DFT results

[r2SCAN+SOC] BaAuSn3 (I4mm), (100) surface, 5.0 Å film: theoretical E_gap = 0.00 eV
[HSEsol] Ta14WMo (P4/mmm): DOS within ~0.4 eV of E_F = 0.996 states/eV per atom
[r2SCAN+SOC] Au2AgZn (10-10) surface (R-3m), film thickness 8.4 Å (remark: doubtful: it includes the strain energy of another functional's geometry): γ_surf = 0.91 J/m2
[r2SCAN+D3(BJ)] NbVI6 (P-31m), neutral Nb-on-I antisite, 24-atom cell: average outward displacement of the defect's nearest neighbors = -0.255 Å, largest atomic shift in the host crystal = 0.875 Å